amorphous oxide of Ga and Zn in the atomic ratio 1:5, Zn atom (bonded to 4 O; 2.54 Å from the defect) at interstitial H (charge +1; as a hydroxyl; nearest metals Zn at 2.4 Å, Zn at 2.5 Å, Zn at 2.5 Å, Zn at 2.6 Å and Zn at 2.6 Å) | r²SCAN (remark: such values missed their lab check; a learned potential made the glass) | ⁶⁷Zn quadrupolar coupling constant C_Q: 22.4 MHz | asymmetry parameter of the nuclear quadrupole interaction: 0.54
amorphous oxide of In and Zn in the atomic ratio 1:3, Zn atom (neighbours O at 1.97, 1.98 and 2.12 Å; H at 1.63 Å; nearest metal Zn at 2.93 Å; 1.63 Å from the defect) at interstitial H (charge -1; as H on metal; nearest metals Zn at 1.6 Å, Zn at 1.7 Å, Zn at 2.8 Å, Zn at 3.1 Å and Zn at 3.2 Å) | LAK on r2SCAN geometries (remark: such values missed their lab check; a learned potential made the glass; usually not the lowest form at this charge; includes a lasting rearrangement of the glass) | ⁶⁷Zn quadrupolar coupling constant C_Q: 12.3 MHz | asymmetry parameter of the nuclear quadrupole interaction: 0.31
amorphous Ga-Zn oxide (Ga:Zn = 1:1), Zn atom (bonded to 4 O at 1.90 to 2.04 Å) (the lower in coupling of 2 such), defect-free, quenched sample 8 | LAK on r2SCAN geometries (remark: such values missed their lab check; a learned potential made the glass) | ⁶⁷Zn quadrupolar coupling constant C_Q: -22.2 MHz
amorphous oxide of Ga and Zn in the atomic ratio 1:2, Zn atom (bonded to 5 O at 1.94 to 2.43 Å), defect-free, quenched sample 6 | r2SCAN with semicore states (remark: such values missed their lab check; a learned potential made the glass) | ⁶⁷Zn quadrupolar coupling constant C_Q: 16.2 MHz
In-Ga-Zn oxide (amorphous, 1:3:6 metal atomic ratio), Zn atom (bonded to 4 O at 1.95 to 2.04 Å), defect-free, quenched sample 6 | r2SCAN with semicore states (remark: such values missed their lab check; a learned potential made the glass) | ⁶⁷Zn quadrupolar coupling constant C_Q: 19.9 MHz
amorphous In-Zn oxide (In:Zn = 1:2), Zn atom (neighbours O at 1.98, 2.01 and 2.13 Å; H at 1.66 Å; nearest metal In at 2.72 Å; 1.66 Å from the defect) at an O vacancy with one H 2.5 Å away (charge -1; as H on metal; the missing O was bonded to 1 In and 3 Zn; the metals nearest to the vacant site are In at 1.6 Å, Zn at 1.8 Å, Zn at 1.8 Å, Zn at 2.1 Å and In at 3.4 Å) | r²SCAN (remark: such values missed their lab check; a learned potential made the glass; it may ionize in a larger cell; metals trap two of the electrons, and in HSE06 such forms are almost never as stable as charge +1) | ⁶⁷Zn quadrupolar coupling constant C_Q: 19.4 MHz | asymmetry parameter of the nuclear quadrupole interaction: 0.83
amorphous In-Ga-Zn oxide (In:Ga:Zn = 2:1:2), Zn atom (bonded to 4 O; 2.53 Å from the defect) at interstitial H (charge -1; as a hydroxyl; nearest metals Zn at 2.5 Å, In at 2.8 Å, In at 3.0 Å, In at 3.1 Å and Zn at 3.2 Å) | LAK on r2SCAN geometries (remark: such values missed their lab check; a learned potential made the glass; metals trap two of the electrons, and in HSE06 such forms are almost never as stable as charge +1) | ⁶⁷Zn quadrupolar coupling constant C_Q: -22.1 MHz
amorphous oxide of In and Zn in the atomic ratio 1:5, Zn atom (bonded to 4 O; to 3 O without the defect; 3.12 Å from the defect) at an O vacancy (charge +2; the missing O was bonded to 1 In and 2 Zn; nearest metals In at 2.1 Å, Zn at 2.3 Å, Zn at 2.4 Å, Zn at 3.1 Å and Zn at 3.1 Å) | HSE06 on r2SCAN geometries (remark: such values missed their lab check; a learned potential made the glass) | ⁶⁷Zn quadrupolar coupling constant C_Q: 38.2 MHz
amorphous In-Ga-Zn oxide (In:Ga:Zn = 1:1:4), Zn atom (bonded to 4 O at 1.93 to 1.99 Å), defect-free, quenched sample 6 | LAK on r2SCAN geometries (remark: such values missed their lab check; a learned potential made the glass) | ⁶⁷Zn quadrupolar coupling constant C_Q: 12.0 MHz